Simulation summary

We ran r2SCAN ΔSCF on r2SCAN+rVV10 geometries on a C atom (in C6H16NSi; bonded to 3 H and C; one of 2 alike) of the adsorbed product of the step O-H* + SiMe3(NEt2) → O-SiMe2(NEt2)* + CH4 on SiO$_{2}$ (amorphous, 4.1 surface OH per nm²) (coverage 0.69 × 10¹⁴ cm⁻²) (remark: its lab check passed, but had no case like this; one small patch, and a learned potential made the glass; the surface is metastable, as it has a lower form; the product may have lower forms) and found that its C 1s core ionization energy (relative to the vacuum level of the surface with no adsorbate, calibrated using one experimental peak) is 290.05 eV.